formula & space group & system & theory & remark & result \\
\hline
Cu2 S3 Zr1 & P2$_{1}$/m, no. 11 & 2D form, number of layers: 3 & r²SCAN+D3(BJ) & - & cleavage energy E$_{cl}$ 0.44 J m-2 \\
Au2 Pd9 Pt1 & P4/mmm, no. 123 & In$_\text{Pd}$ (site 2 of 4), substituted fraction x = 1/18 & r²SCAN+rVV10+SOC & doubtful: it includes the strain energy of another functional's geometry & energy of substitution -1.80 eV \\
Al2 Ga5 In1 N8 & C222, no. 21 & - & r²SCAN+SOC & - & computed largest gap near E$_{F}$ 2.221 eV; computed occupied-unoccupied gap 2.221 eV \\
La2 O5 Sr2 & Cmce, no. 64 & - & N12-SX & - & computed largest gap near E$_{F}$ 5.050 eV; computed occupied-unoccupied gap 5.050 eV \\
MgAuBiTe3 & P21/m & - & HSE & - & computed band-gap energy 0.00 eV \\
PuIn & P4/mmm & - & TASK & - & D(E) averaged from about 0.2 eV below to about 0.2 eV above E$_{F}$ 1.775 states/eV per atom; Fermi-surface average of v$_{F}$ 2.294 10⁵ m/s; DOS spin polarization near E$_{F}$ 73.46 %; largest local magnetic moment (spin contribution) 5.827 μ_B \\
Rh2 Sc1 Si2 (1 0 0) surface & I4/mmm, no. 139 & 3.9 Å thick layer & PBEsol+DMFT & - & computed band-gap energy 0.00 eV \\
Au1 I4 K1 (0 0 1) surface & P2$_{1}$/c, no. 14 & 6.8 Å thick layer & HISS & - & computed minimum direct band gap 1.827 eV \\